First-principles data

rev-vdW-DF2 gives RuCp adsorbed on Ru(0001) a shortest ruthenium-ruthenium bond from adsorbate to surface of 2.44 Å, a max. Ru-C bond length (adsorbate) of 2.28 Å and an adsorbate C–C bond length of 1.43 Å.
r2SCAN gives a Ga atom (bonded to 4 O; 3.50 Å from the defect) at an O vacancy holding one H (charge +1; as H on metal; the missing O was bonded to 1 In, 1 Ga and 2 Zn; nearest metals Ga at 1.7 Å, Zn at 2.1 Å, Zn at 2.3 Å, In at 2.8 Å and Ga at 3.5 Å) in amorphous mixed oxide of indium, gallium and zinc in the atomic proportions 1:3:2 (remark: such values missed their lab check; a learned potential made the glass; the sign means little, as η is near 1) a gallium-71 quadrupolar coupling C_Q of 13.5 MHz and a quadrupolar asymmetry parameter ηQ of 0.93.
r2SCAN predicts that an O atom (bonded to 1 In, 1 Ga and 2 Zn; to 1 Ga and 2 Zn without the defect; 3.55 Å from the defect) at an O vacancy (charge +2; the missing O was bonded to 1 Ga and 3 Zn; nearest metals Zn at 2.1 Å, Zn at 2.1 Å, Ga at 2.1 Å, Zn at 2.3 Å and Ga at 3.1 Å) in amorphous form of InGaZnO4 (remark: not checked against measurements; a learned potential made the glass; without the cell's charged background, about 0.2 eV higher per unit of positive charge; with the core hole its sign may differ) has an initial-state chemical shift of the O 1s binding energy from its mean in the defect-free film of 0.31 eV and an initial-state contribution to the O 1s binding energy shift, referenced to the same atom with no defect present of 0.28 eV.
ωB97M-V//ωB97X-D3(BJ) predicts that electron-impact ion-pair formation from gas-phase MoSF giving MoS⁺ and F⁻ (remark: not checked against measurements) has a thermochemical onset at 0 K of 9.66 eV.
r²SCAN+rVV10 gives the etch step (*Si)3SiF + HCl(g) → (*Si)2SiClF + *SiH (HCl breaking the Si-Si back bond) on Si(111):F (1 F per top Si) (cell area 1.15 nm²) an interatomic distance between the newly bonded Si and Cl atoms in the product of 2.05 Å and an interatomic distance between the newly bonded Si and H atoms in the product of 1.50 Å.
transition-state theory on rev-vdW-DF2//r²SCAN+rVV10 (no better than guessing on published processes) gives the initial uptake of tricarbonyl(1,3-cyclohexadiene)ruthenium after the inhibitor butanal (100 Pa; a layer with a one-molecule gap in each cell wherever it stays) on uncovered TiN(100) compared with amorphous SiO2 having an OH density of 4.1 nm⁻² (at 10 Pa precursor) (remark: this method missed its lab check on sticking probabilities; first steps on ideal surfaces, not a film's selectivity; one patch of a glass that a learned potential made; the limits are for a further step that takes 1 s or no time; the slab has a lower form; this approach missed its lab check on selectivity; uptake on SiO2 may be too low; uptake on TiN(100) is rough) a lower end of the estimated range of log10 of the TiN(100) versus SiO2 uptake-rate ratio at 150 °C of -22.6, a lower end of the estimated range of log10 of the TiN(100) versus SiO2 uptake-rate ratio at 250 °C of -18.3, a lower end of the estimated range of log10 of the TiN(100) versus SiO2 uptake-rate ratio at 350 °C of -15.4, an upper limit of log10 of the uptake rate on TiN(100) over that on SiO2 at 150 °C of -13.2, an upper limit of log10 of the uptake rate on TiN(100) over that on SiO2 at 250 °C of -8.9 and an upper limit of log10 of the uptake rate on TiN(100) over that on SiO2 at 350 °C of -7.7.
HSE06 gives a boron-on-zinc substitution in zinc blende SeZn a minimum B–Se interatomic distance in charge state +1 of 2.13 Å and a displacement of B from the lattice site in charge state +1 of 0.02 Å.
r²SCAN+rVV10 gives PH3 on the unpassivated (111) face of bixbyite-phase Y2O3 (molecular adsorption, coverage 0.52 nm⁻²) a Bader charge on the adsorbate (net, positive for electron loss) of -0.01 e and a vacuum level shift upon adsorption of -0.17 eV.
HSE06 gives Ta2Se3 (P21/m) (r2SCAN structure, axes b < a < c) a Fermi velocity averaged over the Fermi surface of 3.77 ×10⁵ m/s.
ωB97M-V//r²SCAN+rVV10 gives the ligand transfer F* + GeCl4 → Cl* + GeFCl3, which hands Cl to a top Al atom (originally bonded to 3 O and 3 F) on fluorinated α-Al2O3(0001), θ(F) = 15.3 nm⁻² (1.37 nm² supercell) (remark: r2SCAN+rVV10 missed its lab check on barriers; a lower path may exist; a surface atom is also pulled from its site) an activation energy from the adsorbed state of 3.38 eV, a relative energy of the transition state, with the separated reactants as zero of 3.04 eV, a reverse activation barrier relative to the adsorbed products of 0.95 eV and a maximum energy climb along the path through desorption, from any state to a later one of 3.38 eV.
PBE0-D3(BJ)/SMD//B3LYP-D4 with no outer waters gives the aqueous-phase ligand substitution [Pb(H2O)6]²⁺ + C3H3N2⁻ → [Pb(C3H4N2)(OH)(H2O)2]⁺ + 3 H2O (ligand, in any protonation state: imidazole) (remark: the same calculation in ωB97M-V/SMD missed its lab check; the method's mean absolute error on like measurements is 8.8 log units) a log stability constant (log₁₀ K) at 25 °C of 15.4.
r2SCAN predicts that an hcp Ti(0001) interlayer of 2 atomic planes between fcc Cu(111) leads (lowest layer named first, shared in-plane supercell holding 4:3:4 surface cells, peak strain 0.4%, angle between close-packed rows across the lower interface 30°, across the upper 30°, metal on the two sides in twinned orientations) (remark: this method missed its lab check; an idealized interface; a lower structure may exist) has an adhesion energy per unit area between the Ti and the upper Cu of 3.30 J m-2.